Crystal & Case & Method & Remark & Absolute difference in E$_{vac}$ between the top and bottom surfaces [eV] \\
\hline
a free-standing (210) film of 8 cation layers cut from antipolar orthorhombic (Pbca) HfO2 & indexed on a 10.0 × 5.2 × 5.0 Å cell, with 6 H2O taken up on each face per 73 Å² cell & r2SCAN on r2SCAN+rVV10 geometries & not checked against measurements; sensitive to the arrangement of H & 0.00 \\
freestanding (101)-oriented tetragonal ZrO$_2$ (P42/nmc) thin film with a thickness of 5 cation layers & top and bottom surfaces each with 4 O swapped for as many NH per 45 Å², Miller indices of the 3.6 × 3.6 × 5.2 Å cell & PBEsol on r2SCAN+rVV10 geometries & not checked against measurements; sensitive to the arrangement of H & 0.06 \\
freestanding Hf$_{0.5}$Zr$_{0.5}$O$_2$ membrane with (111) faces and 5 cation layers, derived from the monoclinic P21/c polymorph & alternating Hf and Zr planes, 3 NH$_3$ adsorbed per 49 Å² cell on each surface & PBEsol on r2SCAN+rVV10 geometries & not checked against measurements; sensitive to the arrangement of H & 0.01 \\
(001) slab in vacuum with 6 cation layers cleaved from bulk α-PbO$_2$-type TiO$_2$ (space group Pbcn) & 5 H$_2$O adsorbed per side per 50 Å², (2×1) surface unit cell, indices of the 4.5 × 5.5 × 4.9 Å bulk cell & r2SCAN on r2SCAN+rVV10 geometries & not checked against measurements; some molecules are loosely bound and turn easily; sensitive to the arrangement of H & 0.01 \\